Crystal & Space group & Theory & Density of states N(E) averaged over approximately E$_F$ ± 0.2 eV [states/eV per atom] \\
\hline
CrMo$_4$ & I4/m & LDA & 0.708 \\